First-principles data

r2SCAN on r2SCAN+rVV10 geometries run on bare (110) face of RuAl, C atom (bonded to H, 2 C and Ru; C-C 1.50 to 1.51 Å, C-Ru 2.14 Å) of intact adsorbed RuCp2, coverage 1.00 per nm² (remark: partly dissociated, with a bond stretched by over 18%; at best metastable, as a reacted form is lower) finished: C Bader charge (ground state) = -0.21 e, Bader charge on core-ionised C, counting the hole's positive charge = -1.08 e, extra electrons in the adsorbate's Bader volumes with the core hole relative to the ground state (overestimate of charge transfer) = 0.89
r2SCAN on r2SCAN+rVV10 geometries run on (-111)-oriented monoclinic ZrO2 after surface hydroxylation (4.5 × 10¹⁴ OH/cm² in bridging sites), C atom (bonded to 2 H and 2 C; one of 2 alike) of intact adsorbed BuPO3H2, coverage 0.75 per nm² (remark: at best metastable, as a reacted form is lower) finished: C Bader charge (ground state) = 0.08 e, Bader charge on core-ionised C, counting the hole's positive charge = -1.06 e, extra electrons in the adsorbate's Bader volumes with the core hole relative to the ground state (overestimate of charge transfer) = 0.07, full span of initial-state C 1s XPS shifts within the set of like atoms (highest − lowest) = 0.15 eV